DFT results

Within harmonic transition-state theory on r²SCAN+rVV10//rev-vdW-DF2, the reaction CH2C(C)C(CH2)CH2* + O* → CH2C(C)C(CH)CH2* + OH* on Ru(10-15) (remark: the same calculation in rev-vdW-DF2 missed its lab check on barriers) is found to have a log10 of the forward rate constant in s⁻¹ (200 °C, per site at unit coverages) of -4.5, a log10 of the forward rate constant in s⁻¹ (300 °C, per site at unit coverages) of -1.5, a log10 of the forward rate constant in s⁻¹ (400 °C, per site at unit coverages) of 0.7 and a log10 of the backward rate constant in s⁻¹ (300 °C, per site at unit coverages) of -0.6.
Within optB86b-vdW on r²SCAN geometries, Al impurity in Ta [Im-3m] (remark: the same calculation in r2SCAN missed its lab check on differences between solutes) is found to have an equilibrium activation energy of diffusion by vacancies, from its most stable site of 3.66 eV.
Within DFT-r2SCAN, interstitial Mo in ceria (CeO2) [Fm-3m] is found to have a Bader charge of the Mo atom (defect charge +6) of 2.70 e, a Bader charge of the Mo atom (defect charge +4) of 2.19 e and a Bader charge of the Mo atom (defect charge +2) of 1.73 e.
Within r²SCAN+rVV10, barium-doped HfO2 in the polar Pca2_1 phase, Ba on 6.25% of cation sites with compensating V_O on 3.12% of O sites (single-domain (001) epitaxial film at 0% in-plane biaxial strain, single Hf30Ba2O62 SQS, 1 ∥ long axis, 3 ∥ polarization defined relative to the fluorite phase) (remark: not checked against measurements) is found to have a piezoelectric constant d33,f of a clamped film (along its normal) of -4.28 pm/V.
A C atom (in C4H10Ga; bonded to 2 H, C and Ga; one of 2 alike) of reacted GaEt3 (split into C4H10Ga (on O) and C2H5 (on Si)) on dried a-SiO2 with strained, exposed Si atoms and 1.4 free OH groups per nm² (adsorption density 0.69 nm⁻²) was studied in HSE06 ΔSCF on r²SCAN+rVV10 geometries (remark: its lab check passed, but had no case like this; one small patch, and a learned potential made the glass; the surface is metastable, as it has a lower form; other products may be lower), where its core-level C 1s binding energy (from the vacuum level of the adsorbate-free surface, calibrated to one measured line) equals 289.59 eV.
The etch step (*N)2(*NH)SiF + HF(g) → (*N)2SiF2···*NH2 (HF adding across the Si-N back bond (to *NH); biaxially strained by +2%) on β-Si3N4(0001) with 6.0 NH2 and 6.0 NH per nm² (1.56 nm² cell) was studied in HSE06-D3(BJ)//r²SCAN+rVV10 with a ωB97M-V cluster correction (remark: not checked against measurements), where its adsorption energy before reaction (negative if bound) equals -0.46 eV and its reaction energy (from the separated reactants to the product) equals 0.20 eV.
Sn on Si's site next to a vacancy of Si in diamond cubic Si [Fd-3m] (net spin 2 μB at charge 0 and 1 μB at charge -1) was studied in DFT-r2SCAN (remark: it has rearranged away from the named sites; the spin is unsure; such energies were too low in their lab check), where its vertical emission energy if radiative (electron capture at charge 0) equals 0.26 eV, its vertical photoionization energy (electron release from charge -1) equals 0.32 eV, its vertical emission energy if radiative (hole capture at charge -1) equals 0.45 eV and its vertical photoionization energy (hole release from charge 0) equals 0.51 eV.
benzene adsorbed on bare Ge(100), with buckled dimers (p(2×2)) (coverage 0.78 × 10¹⁴ cm⁻², molecular state) was studied in rev-vdW-DF2//r²SCAN+rVV10 (remark: the same calculation in r2SCAN+rVV10 missed its lab check), where its adsorption energy (negative if bound) equals -0.38 eV.
A silicon-on-nitrogen substitution in AlN (charge 0, spin 1/2, about C1 symmetry, nucleus: Si with 4 Al at 2.22 to 2.27 Å, part of the defect and with the most spin) was studied in DFT-HSE06, where its net spin on the atom (in its Voronoi cell) equals 0.467 electrons, its net s spin on the atom (in its PAW sphere) equals 0.004 electrons, its net p spin on the atom (in its PAW sphere) equals 0.221 electrons and its net d spin on the atom (in its PAW sphere) equals 0.006 electrons.
gaseous CoOI⁻ (quartet, anion of: iodooxocobalt) was studied in ωB97X-D3(BJ), where its Hirshfeld charge on the Co atom equals 0.01 e, its Hirshfeld charge on the O atom equals -0.57 e, its Hirshfeld charge on the I atom equals -0.44 e, its Hirshfeld spin population on the Co atom equals 2.39, its Hirshfeld spin population on the O atom equals 0.56 and its Hirshfeld spin population on the I atom equals 0.05.
Mn on In's site in bixbyite In2O3 [Ia-3] (charge +1, spin 3/2, on the In site with 6 O at a mean 2.18 Å, about S6 symmetry, nucleus: O with 4 In at 2.11 to 2.23 Å, 4.02 Å from the atom with the most spin, mean of 6 alike) was studied in DFT-HSE06, where its principal ¹⁷O hyperfine value (smallest in size) equals -0.04 MHz, its principal ¹⁷O hyperfine value (middle in size) equals -0.25 MHz, its principal ¹⁷O hyperfine value (largest in size) equals -0.83 MHz and its core-polarization part of the isotropic ¹⁷O hyperfine coupling equals -0.03 MHz.
Within DFT-r2SCAN, a Ga atom (neighbours O at 1.84, 1.84 and 1.88 Å; nearest metal Zn at 2.80 Å; 4.36 Å from the defect) with the most spin in its sphere at an O vacancy holding one H (charge 0; as H on metal; the missing O was bonded to 1 Ga and 3 Zn; nearest metals Zn at 1.7 Å, Zn at 2.0 Å, Ga at 2.2 Å, Zn at 2.3 Å and Ga at 3.3 Å) in amorphous oxide of Ga and Zn in the atomic ratio 1:1 (remark: a learned potential made the glass; this form is never the stable one in HSE06) is found to have a net s spin on the atom (in its PAW sphere) of 0.106 electrons, a net p spin on the atom (in its PAW sphere) of 0.119 electrons and a net d spin on the atom (in its PAW sphere) of 0.005 electrons.
Within B2GP-PLYP-D3(BJ)//ωB97X-D3(BJ), the gas-phase dissociation MgEt(NH2) → Mg(NH2) + C2H5 (remark: not checked against measurements) is found to have a bond dissociation energy at 0 K of 2.35 eV.
Within r²SCAN+rVV10, layered hexagonal GaN alloyed with Zn and Zr (4.17% and 4.17% of the cation sublattice, respectively), flat layers imposed (fully relaxed, single Ga44Zn2Zr2N48 SQS) (remark: the same calculation in HSE06 missed its lab check) is found to have a computed band gap (counting any defect levels) of 1.83 eV.
Within r²SCAN with HSE06 band edges, an arsenic interstitial in B4C [Cm] (remark: a lower state may be missing) is found to have a zero phonon line (electron capture at charge 0) of 1.95 eV, a relaxation energy (electron capture at charge 0) of 0.87 eV and an emission width at 300 K (electron capture at charge 0) of 0.56 eV.
The etch reaction CoO(s) + 2 Hhfac(g) → Co(hfac)2(g) + H2O(g) of crystalline CoO [Fm-3m] was studied in r²SCAN+rVV10 (remark: another spin state is close in energy), where its overall reaction energy per atom removed equals -0.10 eV.
aqueous [CdF(OH)(H2O)3] (distorted trigonal bipyramidal, singlet) was studied in B3LYP-D4/C-PCM with no outer waters (remark: a structure keeps a stray imaginary mode), where its highest harmonic wavenumber equals 3838 cm-1.
Within HSE06 on r²SCAN geometries, an O atom (bonded to 1 In, 1 Ga and 1 Zn at 1.81 to 2.11 Å) (the higher in coupling of 2 such) in amorphous multicomponent oxide with In, Ga and Zn cations in a mole ratio of 1:3:2 (quenched structure 7, no defects) (remark: such values missed their lab check; a learned potential made the glass) is found to have a quadrupole coupling C_Q of ¹⁷O of 6.18 MHz.
Within ωB97M-V//ωB97X-D3(BJ), gaseous RuOF3 (name: trifluorooxoruthenium) is found to have a Ru 4d share of the orbital emptied by vertical ionization of 62 %, a F 2p share of the orbital emptied by vertical ionization of 32 % and a root-mean-square radius of the orbital emptied by vertical ionization of 1.3 Å.
Within r²SCAN+rVV10, Ce-substituted ZrO2 (monoclinic, P21/c) with a Ce cation fraction of 6.25% (fully relaxed, single Zr30Ce2O64 SQS) (remark: not checked against measurements) is found to have a mean optical permittivity of 5.01.
Within DFT (LDA), Be and Zr co-doped wurtzite AlN (12.5% and 12.5% of cation sites, respectively) (zero stress, single Al36Be6Zr6N48 SQS, monodomain state) (remark: the same calculation in r2SCAN+rVV10 missed its lab check; linear only in small strains) is found to have a piezoelectric constant d31 of -5.5 pm/V and a piezoelectric constant d15 of -2.7 pm/V.
Within scalar-relativistic r²SCAN, the Ti + Cu system (two neutral atoms in free space) (pair energy minus the sum of the isolated-atom energies, lowest state found) (remark: not checked against measurements; r2SCAN's free Ti atom has a configuration that isn't the lowest in CCSD(T)) is found to have an interaction energy (1.4 Å apart) of 9.547 eV, an interaction energy (1.5 Å apart) of 5.532 eV, an interaction energy (1.6 Å apart) of 2.989 eV, an interaction energy (1.8 Å apart) of 0.080 eV and an interaction energy (2 Å apart) of -1.276 eV.
Within HSE06 on r²SCAN+rVV10 geometries, Ce-doped tetragonal ZrO2 (P42/nmc) with 25% of the cation sites substituted (fully relaxed, single Zr24Ce8O64 SQS) (remark: not checked against measurements) is found to have a computed band gap (counting any defect levels) of 3.95 eV.
gaseous CoF(CO)3 (name: tricarbonylfluorocobalt) was studied in ωB97X-D3(BJ) (remark: a ground state's spin is unsure), where its Co-F distance equals 1.804 Å, its Co-C distance (center to ligand) equals 1.917 Å, its C-Co-C angle equals 99 degrees, its smallest C-Co-F angle equals 118 degrees and its largest C-Co-F angle equals 119 degrees.